First-principles data

1. ZnSiO$_{3}$ (zinc metasilicate) (space group Ibam, no. 72), hole carriers: r²SCAN + SOC (remark: The holes are so heavy that they may hop rather than move in bands, which the calculation assumes) maximum PF/τ at 300 K 9.4 ×10¹⁰ W/(m K² s), maximum PF/τ at 600 K 12 ×10¹⁰ W/(m K² s), maximum PF/τ at 900 K 14 ×10¹⁰ W/(m K² s)